{"formula": "tetragonal Fe2Pd2Pt intermetallic", "sg": "I4/mmm, #139", "xc": "r2SCAN", "self-consistent r2SCAN anisotropy field [T]": 7.1, "dimensionless magnetic hardness calculated self-consistently with r²SCAN": 1.71, "self-consistent r2SCAN energy-product limit [kJ/m³]": 295, "magnetization μ_0M (r2SCAN) [T]": 1.22}